First-principles data

Crystal & System & Functional & Total spin population on the O atoms [electrons] & Total spin population on the Si atoms [electrons] & Total spin population on the Zr atoms [electrons] \\
\hline
α-quartz SiO$_{2}$ & Zr incorporated on the Si sublattice neighboring the O self-interstitial, spin-1 center in the +2 charge state, symmetry close to C1 & PBEsol on HSE06 geometries & 1.97 & 0.03 & 0.00 \\